{"formula": "MgCd₂ZnSe₄", "sg": "Pm", "case": "at 2 GPa", "xc": "GW (G₀W₀@r²SCAN)", "calculated smallest direct gap [eV]": 2.422}
{"formula": "MgTlSbCl₆", "sg": "P312", "xc": "RS-DDH", "calculated smallest direct gap [eV]": 5.040}
{"formula": "Fr4BiAsP4", "sg": "Fmm2", "xc": "r²SCAN", "calculated smallest direct gap [eV]": 0.696}
{"formula": "PbAl₄Sb₄S", "sg": "R3m", "case": "on the lattice of CdAl4Sb4S", "xc": "HSE", "calculated smallest direct gap [eV]": 1.342}
{"formula": "BeZn₂STe₂", "sg": "P6₃mc", "xc": "HSE", "calculated smallest direct gap [eV]": 1.514}
{"formula": "YBiO4", "sg": "C2/c", "case": "on the lattice of LaBiO4", "xc": "DD-r²SCANH", "calculated smallest direct gap [eV]": 2.497}
{"formula": "GeSi₂", "sg": "Imma", "case": "+1% uniaxial strain along [010], other dimensions held", "xc": "HSE", "calculated smallest direct gap [eV]": 1.507}
{"formula": "SnSTe", "sg": "I2₁2₁2₁", "case": "-2% uniaxial strain along [100]", "xc": "GGA-PBEsol", "calculated smallest direct gap [eV]": 0.436}
{"formula": "Tl₂O₂ClI", "sg": "Pmm2", "case": "+1.2% biaxial strain in the (001) plane", "xc": "r²SCAN+D3(BJ)", "remark": "doubtful: the gap is so narrow that the bands may be crossed or inverted", "calculated smallest direct gap [eV]": 0.295}
{"formula": "ScBiSb2Te6", "sg": "R3m", "xc": "N12-SX", "calculated smallest direct gap [eV]": 0.838}
{"formula": "B₂PSb", "sg": "R3m", "case": "+4.5% biaxial strain in the (11-20) plane, other dimensions held", "xc": "PBEsol+D3", "remark": "doubtful: the gap is so narrow that the bands may be crossed or inverted", "calculated smallest direct gap [eV]": 0.987}
{"formula": "Tl₂KGaF₆", "sg": "Fm3̄m", "xc": "DD-r²SCANH", "calculated smallest direct gap [eV]": 7.660}
{"formula": "BeZn3S4", "sg": "P-4m2", "xc": "DD-RSH-CAM", "calculated smallest direct gap [eV]": 4.550}
{"formula": "KLa₂NbO₆", "sg": "C2/m", "case": "-2% biaxial strain in the (001) plane", "xc": "TASK", "calculated smallest direct gap [eV]": 5.033}
{"formula": "marcasite-type OsP₂", "xc": "M06", "calculated smallest direct gap [eV]": 2.591}
{"formula": "CuAu-ordered AgInSe₂", "xc": "HISS", "calculated smallest direct gap [eV]": 1.190, "direction-averaged hole mass m_h (harmonic mean) [m_e]": 0.284, "measured": "AgInSe2 (chalcopyrite, I-42d): band gap 1.2 eV (298 K)"}